Calculations on the (112) surface of ZrNiGe2 (P4/nmm) with r2SCAN yield an electron work function of 4.4 eV. Calculations on the orthorhombic RhFe2(001) surface (Cmcm, no. 63) with r2SCAN yield an electron work function of 4.7 eV. With r²SCAN+rVV10, we obtain for the monoclinic Sn2Cu2Nd(310) surface (C2/m, no. 12) an electron work function of 4.1 eV. Calculations on the (001) surface of LiSn4Se5 (I4/m) with r²SCAN+rVV10 yield an electron work function of 4.6 eV.